DFT results

Within AM05, Ti2AlC MAX phase [P6_3/mmc, hexagonal] (+1.5% biaxial strain in the (10-10) plane) is found to have a DOS within ~0.2 eV of E_F of 0.352 states/eV per atom.

Within r²SCAN, HfFeH [Pmma, orthorhombic] is found to have a DOS within ~0.2 eV of E_F of 0.299 states/eV per atom, a spin polarisation of the electronic states near the Fermi level of 48.86 %, a maximum site-projected spin moment of 1.401 μB and an atomic orbital magnetic moment (most magnetic element) of 0.039 μB.

Within MGGAC, W2CoNi2Si4 [P3m1, trigonal] is found to have a DOS within ~0.2 eV of E_F of 0.283 states/eV per atom.

Sr2ZrPt3Sb4 [P-4m2, tetragonal] (-1.2% biaxial strain in the (001) plane) was studied in HSE12s+SOC, where its DOS within ~0.2 eV of E_F equals 0.371 states/eV per atom.